DFT results

Task: estimate the r²SCAN result for AlMg6Sn (Amm2, orthorhombic).
Answer: electron count per formula unit in the interstitial region 2.21

Task: estimate the r²SCAN result for Cu5Pd2Pt (I4/mmm, tetragonal).
Answer: ΔEf -0.1 eV atom⁻¹